| crystal | symmetry | method | V$_{zz}$(C) [×10²¹ V/m²] | η of the EFG at C |
|---|---|---|---|---|
| Sc2GaAlC | P4/mmm | DFT-r2SCAN | 1.64 | 0.00 |